crystal & system & functional & remark & I_IR per cell (E ⊥ surface) [km/mol] \\
\hline
amorphous SiO₂ slab bearing 4.1 OH per square nanometer of surface & band of the umbrella of CH3 bonded to C (one mode per cell) at the reacting site after the step (O)2Hf(NEtMe)2* + H2O → (O)2Hf(NEtMe)(OH)* + HNEtMe (earlier: Hf(NEtMe)4 binds at O-H and loses NEtMe as HNEtMe, then the grafted group loses NEtMe as HNEtMe to another O-H), 1.5 nm² cell & r2SCAN+rVV10 & not checked against measurements; one small patch, and a learned potential made the glass; the product may have lower forms & 5.8 \\